First-principles data

PET-OMAD-S (machine-learned potential) gives Pb4TeSe3 (Pm-3m) a ΔE_mix vs. Fm-3m PbTe and Fm-3m PbSe of 24.55 meV per atom.
LDA+U gives the bismuth niobium vanadium oxide Bi2NbVO8 (I-4m2) a hole effective mass m_h* harmonically averaged over directions of 0.713 m₀ and a ΔE_mix vs. I41/amd BiVO4 and I41/amd BiNbO4 of 2.411 meV per atom.
PBE gives a zirconium substitutional on scandium in scandium aluminum antimonide ScAlSb2 (R3m) (site fraction 1/7) a lattice constant a of 4.455 Å, a c of 23.11 Å, an avg. dopant–NN distance (4 neighbors) of 2.825 Å and a relative change in volume per atom of -0.190 %.
PBE gives a chlorine substitutional on oxygen (next to 1 Hf and 1 Ti) in lead hafnium titanium oxide Pb2HfTiO6 (Pmm2) (x_Cl = 8.33%) (remark: doubtful: the moment doesn't fit the electron count, so bands are partly filled on this k-mesh) a theoretical largest gap near E_F of 2.158 eV and a theoretical highest occupied to lowest unoccupied eigenvalue gap of 0.000 eV.
PBE gives a (110)-oriented surface of MoGeSi (I4mm) (film thickness 4.6 Å) a near-Fermi-level density of states (DOS, window half-width ≈ 0.2 eV) of 0.730 states/eV per atom.
SevenNet-l3i5 (machine-learned potential) predicts that a (100)-oriented surface of AgCuAs2S2 (Pmn21) (film thickness 7.8 Å) has a surface energy of 0.23 J/m².
PBE+D3(BJ) gives Bi3SbSeS2Te3 (Cm) a CBM effective mass of 0.15 m₀.
rev-vdW-DF2 predicts that a sheet of C (Fmmm) (4 layers) has a mean nearest-neighbor separation of 1.423 Å, an out-of-plane distance between the outermost atoms of 10.02 Å and a mean layer spacing of 3.339 Å.